Computed values

Formula & Space group & Case & Functional & Remark & Bulk modulus B [GPa] \\
\hline
Cs2AuP & Cmcm & - & HSE06 & - & 17 \\
NbSI2 & C2 & - & PET-OMAD-S+D3(BJ) (machine-learned potential) & doubtful: it relaxed to a cell whose proportions differ from the given one's by over 8% & 31 \\
Co1 Nb2 Sb1 & P2₁/m, no. 11 & - & PET-OMat-S (machine-learned potential) & - & 153 \\
Ag1 Cu3 Pt2 & P4/mmm, no. 123 & - & EAM (force field) & - & 149 \\
Ir6 Ni1 Ru1 & P4/mmm, no. 123 & - & r2SCAN & - & 351 \\
Cu8 W1 & I4/mmm, no. 139 & - & PET-OMat-S (machine-learned potential) & - & 160 \\
Cu2 H3 O10 S2 Tl1 & C2/m, no. 12 & - & SevenNet-0 (machine-learned potential) & - & 25 \\
In2 Mg1 Se2 Te2 & C2, no. 5 & - & SevenNet-0 (machine-learned potential) & - & 23 \\
BaEu4Y4 & I4/mmm & - & r2SCAN & - & 22 \\
Cd1 Hf1 O7 Si2 & C2, no. 5 & - & MACE-MPA-0 (machine-learned potential) & - & 143 \\
FePt4Pd3 & I4/mmm & - & MACE-MPA-0 (machine-learned potential) & - & 215 \\
Li2 Na1 Rh3 Se6 & R-3, no. 148 & - & MACE-MPA-0+D3(BJ) (machine-learned potential) & - & 57 \\
Co1 Pd2 Sc4 Zn1 & R-3m, no. 166 & - & PET-OMat-S (machine-learned potential) & - & 98 \\
Fe7Ni & Pmmm & - & PET-OMat-S (machine-learned potential) & - & 141 \\
As1 Ba2 Bi2 Ca2 Hg2 P1 & Cm, no. 8 & - & MACE-MPA-0+D3(BJ) (machine-learned potential) & - & 41 \\
Co1 Ir1 Mo2 & P4/mmm, no. 123 & - & PBEsol & - & 310 \\
magnesium polonide & F-43m, no. 216 & - & LDA & - & 33 \\
S2 Se2 Ti1 V1 & P-6m2, no. 187 & - & rVV10 & - & 45 \\
Mo1 Pd4 & I4/mmm, no. 139 & - & PET-MAD-S 1.6 (machine-learned potential) & - & 182 \\
Bi1 Sb1 Ti2 & R-3m, no. 166 & - & PET-OMat-S (machine-learned potential) & - & 75 \\
As1 Ga6 N3 P2 & Pmm2, no. 25 & - & MACE-MPA-0 (machine-learned potential) & - & 81 \\
Ca2 Cl1 N2 & C2/c, no. 15 & - & PET-MAD-S 1.6 (machine-learned potential) & - & 50 \\
S2 Se2 Sn1 Ti1 & P-3m1, no. 164 & - & rev-vdW-DF2 & - & 35 \\
Sr3Ag2Zn2P4 & P-3m1 & - & PET-OMat-S (machine-learned potential) & - & 58 \\
Ge1 O2 Si1 Sr6 & P4/mmm, no. 123 & - & PBEsol & - & 52 \\
Cd1 Mg3 S3 Se1 & Pmm2, no. 25 & - & PET-OMAD-S (machine-learned potential) & - & 54 \\
Ca1 N1 O2 Ta1 & P4/mmm, no. 123 & - & r2SCAN & - & 218 \\
C4 Cr1 Si1 Ti2 & P3m1, no. 156 & - & MACE-MPA-0 (machine-learned potential) & - & 137 \\
Pb4 S1 Se3 & Cmmm, no. 65 & - & r2SCAN & - & 53 \\
Be1 Mg5 S3 Se3 & P3m1, no. 156 & - & PET-MAD-S 1.6 (machine-learned potential) & - & 55 \\
Pb1 Pd7 & Fm-3m, no. 225 & lattice fixed to that of Ag₇Pb & PBEsol & - & 72 \\
Ge5 Pb1 Sn6 & P3m1, no. 156 & - & PET-MAD-S 1.6 (machine-learned potential) & - & 46 \\